DFT results

| formula | case | method | remark | result | experiment |
|---|---|---|---|---|---|
| NiSi$_{2}$(111)/Si(111) interface (type A) with interstitial Cl | 1.95×10¹⁴ per cm² | DFT-r2SCAN | another sort of site lies lower; an idealized interface; this method failed its lab check | Φ$_{Bn}$ 0.54 eV; p-type Schottky barrier height 0.24 eV | - |
| Ti$_{2}$AlC contact on α-Ga$_{2}$O$_{3}$(0001) | - | r2SCAN with HSE06 band edges | this method failed its lab check | electron barrier height -0.07 eV; hole barrier height 4.70 eV | - |
| rhombohedral RbErO$_{2}$(10-14) contacted by cubic VIr$_{3}$(110) | - | r2SCAN+rVV10 with HSE06 band edges | this method failed a lab check: a barrier's change between two metals on one substrate; 4f levels left out | electron barrier height 1.67 eV; hole barrier height 3.42 eV | - |
| CuZn(110) on top of paratellurite-structured tellurium dioxide (101) | - | r2SCAN+rVV10 with HSE06 band edges | - | electron barrier height 1.52 eV | - |
| holmium contact on zinc telluride (001) | - | r2SCAN with HSE06 band edges | this method failed a lab check: a barrier's change between two contacts on one III–V crystal; this method failed a lab check: a barrier's change between two nitrides or other such compounds on Si or Ge; 4f levels left out | electron barrier height 0.62 eV; hole barrier height 1.34 eV | - |
| Mo$_{8}$P$_{5}$ contact on silicon(100) | - | r2SCAN with HSE06 band edges | this method failed its lab check | electron barrier height 0.59 eV; hole barrier height 0.53 eV | - |
| scandium monoselenide contact on 3C-SiC(100) | - | r2SCAN with HSE06 band edges | this method failed its lab check | electron barrier height 0.15 eV; hole barrier height 2.07 eV | - |
| Zr on AlAs(110) | - | r2SCAN with HSE06 band edges | this method failed a lab check: a barrier's change between two contacts on one III–V crystal; this method failed a lab check: a barrier's change between two nitrides or other such compounds on Si or Ge | electron barrier height 0.63 eV; hole barrier height 1.36 eV | - |
| gallium nitride channel with an a-Zn$_{0.9}$Sr$_{0.1}$O dielectric | - | r2SCAN with hybrid band edges | a learned potential made the glass; this method failed a lab check: barrier for electrons | conduction band discontinuity ΔE$_{c}$ (positive if higher in Zn0.9Sr0.1O) -0.329 eV | - |
| orthorhombic Sr$_{2}$Sn(100) contacted by rhombohedral HgIn(01-12) | - | r2SCAN+rVV10 with HSE06 band edges | this method failed a lab check: a barrier's change between two metals on one substrate | electron barrier height 0.22 eV; hole barrier height 0.31 eV | - |
| PdGa$_{5}$ contact on 3C-SiC(100) | - | r2SCAN with HSE06 band edges | this method failed its lab check | electron barrier height 0.59 eV; hole barrier height 1.64 eV | - |
| tetragonal zinc cyanamide (110) contacted by orthorhombic vanadium monoboride (001) | - | r2SCAN+rVV10 with HSE06 band edges | this method failed a lab check: a barrier's change between two metals on one substrate | electron barrier height 2.57 eV; hole barrier height 2.35 eV | - |
| Sb on In2AsP(110) | - | r2SCAN with HSE06 band edges | this method failed a lab check: a barrier's change between two contacts on one III–V crystal; this method failed a lab check: a barrier's change between two nitrides or other such compounds on Si or Ge | electron barrier height 0.07 eV; hole barrier height 0.68 eV | - |
| tetragonal AlInAs$_{2}$(100) [zincblende (110)] contacted by cubic ScPd$_{3}$(100) | - | r2SCAN+rVV10 with HSE06 band edges | this method failed a lab check: a barrier's change between two metals on one substrate | electron barrier height 0.63 eV; hole barrier height 0.77 eV | - |
| amorphous Al0.9B0.1O1.29N0.14 on GaN | - | r2SCAN with hybrid band edges | a learned potential made the glass; this method failed a lab check: barrier for electrons | conduction band discontinuity ΔE$_{c}$ (positive if higher in Al$_{0.9}$B$_{0.1}$O$_{1.29}$N$_{0.14}$) 2.697 eV | - |
| gold(111) on top of orthorhombic perovskite-structured sodium tantalate (001) | - | r2SCAN+rVV10 with HSE06 band edges | - | electron barrier height 0.89 eV | - |
| Pm-3m ScAl3(100) on Fm-3m MgS(100) | - | r2SCAN+rVV10 with HSE06 band edges | this method failed a lab check: a barrier's change between two metals on one substrate | electron barrier height 1.00 eV; hole barrier height 2.84 eV | - |
| ytterbium contact on diamond(100) | - | r2SCAN with HSE06 band edges | this method failed its lab check | electron barrier height 4.43 eV; hole barrier height 0.86 eV | - |
| cubic lanthanum oxide (110) contacted by tetragonal titanium trialuminide (101) | - | r2SCAN+rVV10 with HSE06 band edges | this method failed a lab check: a barrier's change between two metals on one substrate | electron barrier height 0.97 eV; hole barrier height 3.94 eV | - |
| osmium contact on cadmium sulfide (0001) | - | r2SCAN with HSE06 band edges | this method failed a lab check: a barrier's change between two contacts on one III–V crystal; this method failed a lab check: a barrier's change between two nitrides or other such compounds on Si or Ge | electron barrier height -0.68 eV; hole barrier height 2.84 eV | Os on CdS: Schottky barrier for electrons = 0.53 eV (300 K, n-type; average where reported values spread) |
| I4/mmm TaNi2(001) on Fm-3m SrS(100) | - | r2SCAN+rVV10 with HSE06 band edges | this method failed a lab check: a barrier's change between two metals on one substrate | electron barrier height 0.48 eV; hole barrier height 2.94 eV | - |
| trigonal MgAl$_{2}$C$_{2}$(10-11) contacted by orthorhombic diniobium carbide (100) | - | r2SCAN+rVV10 with HSE06 band edges | this method failed a lab check: a barrier's change between two metals on one substrate | electron barrier height 1.38 eV; hole barrier height 1.15 eV | - |
| InGaAs$_{2}$ channel with an a-Ga$_{2}$Si$_{2}$O$_{7}$ dielectric | - | r2SCAN with hybrid band edges | a learned potential made the glass; this method failed its lab check | conduction band discontinuity ΔE$_{c}$ (positive if higher in Ga$_{2}$Si$_{2}$O$_{7}$) 2.518 eV; valence band discontinuity ΔE$_{v}$ (positive if higher in InGaAs$_{2}$) 3.799 eV | - |
| bismuth(0001) on top of thortveitite-structured scandium disilicate (111) | - | r2SCAN+rVV10 with HSE06 band edges | - | electron barrier height 2.46 eV | - |
| nickel(111) on top of wurtzite-structured beryllium oxide (10−10) | - | r2SCAN+rVV10 with HSE06 band edges | - | electron barrier height 5.33 eV | - |
| YAs on c-BN(001) | - | r2SCAN with HSE06 band edges | this method failed its lab check | electron barrier height 3.59 eV; hole barrier height 2.20 eV | - |
| Zr$_{3}$Cu$_{4}$Si$_{2}$ contact on c-BN(110) | - | r2SCAN with HSE06 band edges | this method failed its lab check | electron barrier height 3.00 eV; hole barrier height 2.79 eV | - |
| HfPt$_{3}$ contact on AlGaAs$_{2}$(001) | - | r2SCAN with HSE06 band edges | this method failed its lab check | electron barrier height 0.86 eV; hole barrier height 0.88 eV | - |
| cubic lanthanum hafnate (110) contacted by cubic praseodymium dihydride (110) | - | r2SCAN+rVV10 with HSE06 band edges | this method failed a lab check: a barrier's change between two metals on one substrate; 4f levels left out | electron barrier height 1.32 eV; hole barrier height 4.58 eV | - |
| monoclinic neodymium diselenide (100) contacted by cubic MgPd(100) | - | r2SCAN+rVV10 with HSE06 band edges | this method failed a lab check: a barrier's change between two metals on one substrate; 4f levels left out | electron barrier height -0.24 eV; hole barrier height 0.68 eV | - |
| orthorhombic copper selenophosphate (010) contacted by cubic ruthenium aluminide (110) | - | r2SCAN+rVV10 with HSE06 band edges | this method failed a lab check: a barrier's change between two metals on one substrate | electron barrier height 0.58 eV; hole barrier height 0.49 eV | - |
| vanadium(110) on top of rock salt-structured magnesium oxide (001) | - | r2SCAN+rVV10 with HSE06 band edges | - | electron barrier height 2.43 eV | - |